Calculated properties

* an isolated pair of neutral Ge and Zr atoms, lowest electronic state found, relative to the separate atoms: scalar-relativistic Hartree-Fock (remark: not checked against measurements) interaction energy at a separation of 1.3 Å 45.35 eV, interaction energy at a separation of 1.4 Å 30.31 eV, interaction energy at a separation of 1.5 Å 20.36 eV, interaction energy at a separation of 1.6 Å 13.43 eV, interaction energy at a separation of 1.8 Å 5.400 eV, interaction energy at a separation of 2 Å 1.864 eV
* bare MgO(100), surface Mg atom (bonded to 5 O, and to O of the adsorbate; level with the adsorbate-free surface's top heavy atom; one of 3 alike) beside intact adsorbed W(CO)6, coverage 0.71 per nm²: HSE06 ΔSCF on r2SCAN+rVV10 geometries (remark: its lab check passed, but had no case like this) binding energy offset of the magnesium 2p3/2 photoemission peak from the substrate's own peak 0.66 eV
* SiO2(101) surface in the α-cristobalite phase with a silanol number of 4.9 OH/nm² (single silanols), etch step (*O)3Zr(OH) + HCl(g) → (*O)3ZrCl + H2O(g) (HCl replacing OH; Zr in place of the reacting Si atom), 1.63 nm² cell: r2SCAN+rVV10 (remark: the saddle covers only a later part of the step; the saddle may be that of another motion) Zr-Cl distance at the transition state (a bond that the reaction forms) 2.40 Å, O-H distance at the transition state (a bond that the reaction forms) 0.97 Å, scissile Cl–H bond length in the transition structure 4.01 Å, scissile Zr–O bond length in the transition structure 3.97 Å
* Ti(C2H4)CpCl2 adsorbed on Al-terminated γ-TiAl(110): rev-vdW-DF2 minimum adsorbate–surface Ti–Al distance 2.69 Å, shortest bond from adsorbate Ti to surface Ti 2.85 Å, minimum adsorbate–surface C–Al distance 2.29 Å, minimum adsorbate–surface Cl–Al distance 2.28 Å, d_max(Ti-C) within the adsorbate 2.67 Å, r_max(C–C), adsorbate-internal bonds 1.46 Å
* gaseous HfCl2(OH), name: dichloro(hydroxo)hafnium: ωB97M-V//ωB97X-D3(BJ) E(cation, optimized) − E(cation, neutral geometry) -0.25 eV, anion energy change on optimisation from the neutral molecule's geometry -0.11 eV
* amorphous In-Ga-Zn oxide (In:Ga:Zn = 2:1:2), Ga atom (with a share of the trapped electrons; neighbours O at 1.84, 1.85, 1.86 and 1.89 Å; nearest metal Ga at 2.96 Å; 2.4 Å from the defect) at an O vacancy (charge 0; the missing O was bonded to 1 In, 1 Ga and 1 Zn; nearest metals Zn at 1.7 Å, In at 1.8 Å, Ga at 2.4 Å, Zn at 2.9 Å and In at 3.2 Å): HSE06 ΔSCF on r2SCAN geometries (remark: not checked against measurements; a learned potential made the glass) ΔBE(Ga 2p) relative to the Ga mean in the defect-free film 0.08 eV
* bare NiAl(110) surface, C atom (in CO; bonded to O, and to Ni of the surface) of reacted Ni(CO)4 (split into C3NiO3 (on Al and Ni) and CO (on Ni)), coverage 1.08 per nm²: RPBE ΔSCF on r2SCAN+rVV10 geometries (remark: not checked against measurements; other products may be lower) XPS chemical shift of C 1s vs. C bonded to O and Ni in the free Ni(CO)4 molecule, corrected by adding the adsorbate-free surface's work function -3.05 eV
* gadolinium- and fluorine-doped tetragonal ZrO2 (space group P42/nmc) with Gd on 3.12% of the cation sites and F on 1.56% of the anion sites, stress-free, one quasi-random Zr31GdO63F cell: DFT (LDA) (remark: the same calculation in r2SCAN+rVV10 missed its lab check) mean static dielectric constant at fixed strain 40.1, smallest principal value of εr^S (static) 20.5, intermediate principal low-frequency dielectric constant at constant strain, ionic plus electronic 48.8, greatest principal value of the static relative permittivity tensor at zero strain change 51.0
* HfZrO4 (Cmmm), B on Hf's site: hybrid DFT (HSE06) (remark: this charge state isn't settled) nearest-neighbour B–O distance, charge state +3 1.41 Å, B off-site displacement, q = +3 0.98 Å, nearest-neighbour B–O distance, charge state +2 1.44 Å, B off-site displacement, q = +2 0.88 Å, nearest-neighbour B–O distance, charge state -1 1.40 Å, B off-site displacement, q = -1 1.18 Å
* regular Ga-O bond near the interface of amorphous Al2O3 on β-Ga2O3(-201), 1.8 Å into the β-Ga2O3 from interface 1, total charge 0, reaction: Ga-O + H2 → Ga-H + H-O: hybrid DFT (HSE06) (remark: one path at one site in one model; the products have a lower arrangement; not checked against measurements) relative energy of the final state (zero: separated neutral site and H2 gas molecule) 3.11 eV
* pristine Ru(0001), tetrakis(dimethylamido)titanium adsorbed on a full inhibitor layer of (dimethylamino)trimethylsilane (bound by SiMe3(NMe2) → SiC5H14N* + ½ H2; 1.9 per nm²), 1.57 nm² cell: transition-state theory on r2SCAN+rVV10 (remark: not checked against measurements; with estimated vibrations) log10 of the rate constant for non-dissociative desorption in s⁻¹ at 150 °C 12.0
* wurtzite aluminum nitride (P63mc), Ge dopant on a N site (GeN), charge +1, spin 1, about Cs symmetry, nucleus: Al with 4 N at 1.86 to 2.28 Å and 1 Ge at 2.42 Å, 2.42 Å from the atom with the most spin: DD-PBE0 on HSE06 geometries (remark: the isotropic part lacks core polarization) ²⁷Al isotropic hyperfine coupling constant -5.50 MHz, axial part b of the aluminum-27 hyperfine interaction (A∥ = A_iso + 2b) 6.81 MHz